First-principles data

| compound | system | method | remark | intrinsic coercive field for forward switching, from the steepest slope of the energy path [MV/cm] | ideal coercive field from the steepest point of the switching energy profile, backward [MV/cm] |
|---|---|---|---|---|---|
| Al–Ga co-doped polar o-phase Hf₀.₅Zr₀.₅O₂ (Pca2_1) with Al on 3.12% and Ga on 3.12% of cation sites, compensated by vacancies on 1.56% of O sites | stress-free, one quasi-random Hf15Zr15AlGaO63 cell, uniform polarization reversal through the tetragonal structure | r²SCAN+rVV10 | this method missed its lab check; the tetragonal structure is distorted; real films switch at far lower fields | 8.5 | 5.3 |
| noncentrosymmetric orthorhombic Pca2₁ polymorph of Hf₀.₅Zr₀.₅O₂ | (111) film at +3% biaxial strain, one quasi-random Hf16Zr16O64 cell, uniform polarization reversal with the polar and spacer layers swapping roles | LDA | the same calculation in r2SCAN+rVV10 missed its lab check; another path to the same state is lower; real films switch at far lower fields | 17.4 | 17.2 |
| polar Pca2₁ phase of HfO₂ with 3.12 cat.% Sr and compensating vacancies on 1.56% of O sites | (001) film at -1% biaxial strain, one quasi-random Hf31SrO63 cell, uniform polarization reversal with the polar and spacer layers swapping roles | LDA | the same calculation in r2SCAN+rVV10 missed its lab check; real films switch at far lower fields | 14.7 | 13.6 |
| polar Pca2₁ phase of Hf₀.₅Zr₀.₅O₂ with 3.12 cat.% Co and compensating vacancies on 1.56% of O sites | stress-free, one quasi-random Zr16Hf15CoO63 cell, uniform polarization reversal with oxygen crossing the cation planes, through Pbcm | r²SCAN+rVV10 | this method missed its lab check; real films switch at far lower fields | 15.3 | 15.4 |